Computed values

Crystal; Symmetry; System; Theory; Result
Mg4GeSiO8; P3m1; -; rigid-ion Morse (force field); "shear modulus (Hill average) 49.34 GPa; Young's modulus (Hill average) 128.7 GPa; elastic constant C11 145.8 GPa; elastic constant C12 80.87 GPa; elastic constant C13 64.84 GPa; elastic constant C33 311.9 GPa"
V2NbHfO8; P2; -; GGA-PBEsol; net magnetic moment 0.25 μB/atom
MgCo4Ge; P-6m2; under 15 GPa pressure; r²SCAN; "density of states within about 0.2 eV of the Fermi level 1.084 states/eV per atom; spin polarisation near the Fermi level -64.01 %; largest spin moment on one atom 1.774 μB"
CuPdTi2; Pmm2; at the lattice parameters of Ti2PdAu; LDA; "density of states within about 0.2 eV of the Fermi level 1.127 states/eV per atom; mean Fermi velocity 2.410 10⁵ m/s"